DFT (r2SCAN) run on hexagonal CaLa2Ag6 in P6/mmm finished: near-Fermi-level density of states (DOS, window half-width ≈ 0.2 eV) = 0.718 states/eV per atom
HISS run on monoclinic Ru3Co2Ni2 in Cm, (010) facet, slab thickness = 5.1 Å (remark: doubtful: the run may have ended in a false, metastable or unconverged electronic or spin state) finished: near-Fermi-level density of states (DOS, window half-width ≈ 0.2 eV) = 0.244 states/eV per atom, spin polarization near the Fermi level = -8.37 %, maximum local spin moment = 2.432 Bohr magnetons